Simulation summary

DFT-LDA predicts that Cu₃AuIn₈ (Pm3̄m, no. 221) (remark: doubtful: it includes the strain energy of another functional's geometry) has an excess enthalpy over a mechanical mixture of Fm3̄m AuIn₂ and Fm3̄m CuIn₂ of 1.639 meV/atom.